Calculated properties

InAlN2O8 [C2] | SevenNet-l3i5 (machine-learned potential) | incompressibility 39 GPa
Ruddlesden-Popper Sr2SnO4 [I4/mmm] | PBEsol+D3 | average electron effective mass 0.35 m₀
orthorhombic W3V2Ta [Cmmm], [100] axis strained uniaxially by +1.5% | DFT-LDA | a 3.147 Å | lattice parameter b 4.424 Å | cell length c 12.82 Å | volumetric mass density 15.52 g/cm^3 | mean nearest-neighbour distance 2.613 Å | minimum first-shell distance around V 2.592 Å
tetragonal titanium dioxide [P42/nmc] | DFT (PBEsol) | volumetric mass density 4.569 g/cm^3 | mean nearest-neighbour distance 1.887 Å | a 3.363 Å | cell length c 5.133 Å | mean Ti-site bond distance (CN = 4) 1.887 Å [measured: TiO2 (rutile, P42/mnm): density = 4.2 g/cm³ (specific gravity)]